First-principles data

As1 Ga3 In1 P1 Sb2 (Pmm2, orthorhombic)
functional: DFT-r2SCAN
lowest Γ-point phonon frequency excluding acoustic modes (imaginary reported as negative): 56.35 cm^-1

Sr-Cd compound SrCd5 (P6/mmm, hexagonal)
functional: DFT-PBEsol
mean atomic volume: 24.5 A^3/atom

molybdenum vanadium carbide Mo4V2C3 (P31m, trigonal)
functional: DFT-HSE06
calculated band-gap energy: 0.00 eV

Rb2NaLiSe2 (P-4m2), on the lattice of Cs2NaLiSe2
functional: TASK
calculated direct gap E_g,dir: 4.637 eV